Calculated properties

Al2 Co3 Ga1(110) (space group P4/mmm, tetragonal), film 8.0 angstroms in thickness by HSE06 hybrid DFT → theoretical band gap 0.00 eV
triclinic Ag2Mo2O7, Hg_Ag center (5-fold site), 1 out of 8 by DFT-LDA (remark: doubtful: it includes the strain energy of another functional's geometry) → substitution energy E_sub 0.33 eV
Co1 Ir2 Ru1(100) (space group I4/mmm, tetragonal), film 7.5 angstroms in thickness by vdW-DF2 (remark: doubtful) → WF 5.56 eV
Ta3AsP2 (space group P-6m2), (11-20) surface, 6.6 Å film by MACE-MPA-0 (machine-learned potential) → surface energy 1.93 J/m²